* C19H15N3O3 (P-1): r²SCAN+rVV10 VB1–VB2 splitting 0.00 eV
* BiInTe (Pnma): r²SCAN+rVV10 VB1–VB2 splitting 0.12 eV
* monoclinic Rb2UO2S2 (C2/m): r²SCAN+rVV10 VB1–VB2 splitting 0.06 eV
* monoclinic BiCuSnSe3 (P21/m): r²SCAN+rVV10 VB1–VB2 splitting 0.28 eV
* cubic Rb2TlAlF6 (Fm-3m): r2SCAN VB1–VB2 splitting 1.46 eV
* monoclinic selenium (Cc): r²SCAN+rVV10 VB1–VB2 splitting 0.28 eV
* rhombohedral Li4Tm3ScSe8 (R-3m): r2SCAN VB1–VB2 splitting 0.00 eV
* triclinic AgTe2F9 (P-1): r2SCAN VB1–VB2 splitting 0.00 eV